{"formula": "normal spinel magnesium gallate", "case": "ion: O, by: vacancy, directions: 1", "xc": "a learned potential (on structures that it relaxed and DFT didn't)", "MLIP migration energy for vacancy-mediated O diffusion along the most favorable pathway [eV]": 0.91}
{"formula": "indium vanadate-V", "case": "ion: O, by: vacancy, directions: 1", "xc": "a learned potential (on structures that it relaxed and DFT didn't)", "MLIP migration energy for vacancy-mediated O diffusion along the most favorable pathway [eV]": 0.77}
{"formula": "monoclinic CaGa4O7", "sg": "C2/c", "case": "ion: O, by: vacancy, directions: 1", "xc": "a learned potential (on structures that it relaxed and DFT didn't)", "MLIP migration energy for vacancy-mediated O diffusion along the most favorable pathway [eV]": 1.19}
{"formula": "cubic Dy2Sn2O7 (dysprosium stannate)", "sg": "Fd-3m", "case": "ion: O, by: vacancy, directions: 1", "xc": "a learned potential (on structures that it relaxed and DFT didn't)", "MLIP migration energy for vacancy-mediated O diffusion along the most favorable pathway [eV]": 0.87}
{"formula": "rhombohedral Hg2NiTeO6", "sg": "R-3", "case": "ion: O, by: vacancy, directions: 1", "xc": "a learned potential (on structures that it relaxed and DFT didn't)", "MLIP migration energy for vacancy-mediated O diffusion along the most favorable pathway [eV]": 1.48}
{"formula": "monoclinic wolframite scandium niobate", "case": "ion: O, by: vacancy, directions: 1", "xc": "a learned potential (on structures that it relaxed and DFT didn't)", "MLIP migration energy for vacancy-mediated O diffusion along the most favorable pathway [eV]": 1.06}
{"formula": "orthorhombic CdTiO3 (cadmium titanium oxide)", "sg": "Pna21", "case": "ion: O, by: vacancy, directions: 1", "xc": "a learned potential (on structures that it relaxed and DFT didn't)", "MLIP migration energy for vacancy-mediated O diffusion along the most favorable pathway [eV]": 0.53}